formula	method	activation barrier relative to the adsorbed reactant [eV]
surface reaction Ta(CH3)(a) → Ta(CH2)(a) + H(a) on the N termination of ε-TaN(10-11)	RPBE//rev-vdW-DF2	0.70